Simulation summary

Task: estimate the PBEsol result for In2Al4As4BiP in P3m1.
Answer: density of states N(E) averaged over approximately EF ± 0.4 eV 0.169 states/eV per atom

Q: What does r2SCAN+rVV10 give for TaNb3S7Te in Cm?
A: The density of states N(E) averaged over approximately EF ± 0.4 eV is 0.598 states/eV per atom.

Task: estimate the r2SCAN result for Co3Ni2Si10 in I4/mmm ((110) in-plane biaxial strain of -2.4%, no out-of-plane cell relaxation).
Answer: density of states N(E) averaged over approximately EF ± 0.4 eV 0.189 states/eV per atom

Q: What does rev-vdW-DF2 give for Sn4S3Se5 in P3m1 (with the lattice vectors of Mo4S3Se5)?
A: The density of states N(E) averaged over approximately EF ± 0.4 eV is 0.641 states/eV per atom.

Q: What does PBEsol give for Sn3MoS2Se6 in P3m1?
A: The density of states N(E) averaged over approximately EF ± 0.4 eV is 0.406 states/eV per atom.

Task: estimate the PBE result for WIrO4 in Pmmm (+0.5% [100] uniaxial strain).
Answer: density of states N(E) averaged over approximately EF ± 0.4 eV 0.479 states/eV per atom

Q: What does WC give for B19 MgCd?
A: The density of states N(E) averaged over approximately EF ± 0.4 eV is 0.298 states/eV per atom.

Q: What does PBEsol give for Mn5NiO8 in R-3m (remark: not the ground state; doubtful: the cells may be in different spin or electronic states, so their differences needn't come from the stated change)?
A: The density of states N(E) averaged over approximately EF ± 0.4 eV is 0.471 states/eV per atom, the spin polarization near the Fermi level is -65.03 % and the maximum local spin moment is 4.271 Bohr magnetons.

Task: estimate the SCAN result for Ru2PdNiSi8 in P2/m.
Answer: density of states N(E) averaged over approximately EF ± 0.4 eV 0.341 states/eV per atom

Q: What does LDA give for Nb3TiO8 in Cmmm (-4.5% [010] uniaxial strain, lateral dimensions fixed)?
A: The density of states N(E) averaged over approximately EF ± 0.4 eV is 0.549 states/eV per atom.

Task: estimate the PBE result for Sr3NbRu2O9 in Cmmm (-1% equibiaxial strain in (001)).
Answer: density of states N(E) averaged over approximately EF ± 0.4 eV 0.353 states/eV per atom, spin polarization near the Fermi level -42.20 %, maximum local spin moment 1.075 Bohr magnetons, ΔE vs. the undeformed cell 3.347 meV/atom and avg. in-plane stress (+ = tension) -3.819 GPa

Task: estimate the PBE result for Fe7Ge4 in P-6m2.
Answer: density of states N(E) averaged over approximately EF ± 0.4 eV 0.834 states/eV per atom, spin polarization near the Fermi level -32.42 % and maximum local spin moment 2.365 Bohr magnetons

Q: What does r2SCAN give for TaVNbCN2 in Amm2 (+3% equibiaxial strain in (010))?
A: The density of states N(E) averaged over approximately EF ± 0.4 eV is 0.284 states/eV per atom, the ΔE vs. the undeformed cell is 33.00 meV/atom and the avg. in-plane stress (+ = tension) is 15.68 GPa.

Q: What does LAK give for TiPt7Si5Ge3 in Pm (+2.25% [100] uniaxial strain)?
A: The density of states N(E) averaged over approximately EF ± 0.4 eV is 0.371 states/eV per atom.

Task: estimate the vdW-DF-cx result for TaCr2 in P63/mmc (at 10 GPa).
Answer: density of states N(E) averaged over approximately EF ± 0.4 eV 0.914 states/eV per atom

Task: estimate the r2SCAN result for MgNi2P in Pnma (-1% [001] uniaxial strain).
Answer: density of states N(E) averaged over approximately EF ± 0.4 eV 0.365 states/eV per atom

Task: estimate the PBEsol result for titanium(III) phosphate in Cmcm (-0.5% equibiaxial strain in (010)) (remark: doubtful).
Answer: density of states N(E) averaged over approximately EF ± 0.4 eV 0.265 states/eV per atom

Q: What does LDA give for ZrCo6Ge6 in P6/mmm (+3% biaxial strain in the (0001) plane)?
A: The density of states N(E) averaged over approximately EF ± 0.4 eV is 0.825 states/eV per atom.

Task: estimate the PBE result for CdCoO2 in Pmmm (remark: doubtful).
Answer: density of states N(E) averaged over approximately EF ± 0.4 eV 0.495 states/eV per atom

Q: What does PBE give for orthorhombic La-123 (remark: doubtful)?
A: The density of states N(E) averaged over approximately EF ± 0.4 eV is 0.327 states/eV per atom.

Task: estimate the PBE result for Hf2ZrNbO8 in Amm2 (remark: doubtful).
Answer: density of states N(E) averaged over approximately EF ± 0.4 eV 0.305 states/eV per atom

Q: What does vdW-DF2 give for Mn2Rh2SbIn3 in Pm?
A: The density of states N(E) averaged over approximately EF ± 0.4 eV is 0.691 states/eV per atom and the maximum local spin moment is 3.291 Bohr magnetons.

Q: What does PBEsol give for palladium diselenide in Pa-3 (-1.6% [110] uniaxial strain)?
A: The density of states N(E) averaged over approximately EF ± 0.4 eV is 0.580 states/eV per atom, the ΔE vs. the undeformed cell is 1.083 meV/atom and the uniaxial normal stress (compression negative) is -1.121 GPa.

Task: estimate the r2SCAN+rVV10 result for W2GeSiTe8 in Pmmm.
Answer: density of states N(E) averaged over approximately EF ± 0.4 eV 0.800 states/eV per atom